GGA-PBE run on orthorhombic Ti2N2O in No. 36, (110) slab, film thickness 5.2 Å finished: surface energy σ = 1.11 J/m²
SevenNet-l3i5+D3(BJ) (machine-learned potential) run on rutile (titania), (001) slab, film thickness 7.4 Å finished: surface energy σ = 1.91 J/m² [experiment: TiO2 (rutile, P42/mnm): mean surface energy = 2.2 J/m² (anhydrous surface)]
SevenNet-0 (machine-learned potential) run on PdAg2 in C2/m, (100) surface, 6.9 Å film finished: surface energy σ = 0.99 J/m²
optB88-vdW run on alpha-tin(II) sulfide in No. 62, (110) slab, film thickness 7.6 Å finished: surface energy σ = 0.51 J/m²